DFT results

TiO₂ in non-crystalline form, reaction Ti-O + CH3OH → Ti-OCH3 + H-O of one molecule with one Ti-O bond, at one 1.96 Å bond picked as typical, with the attacked Ti bonded to 6 O, and the leaving O to 3 Ti at angles of 99° and 102° to the bond by r²SCAN+rVV10 (remark: a learned potential made the glass; other bonds change too; rough, as the saddle's unstable mode wasn't resolved; the attacked bond doesn't fully break) -> zero-point correction to the transition-state energy (relative to the free gas and the empty glass) 0.09 eV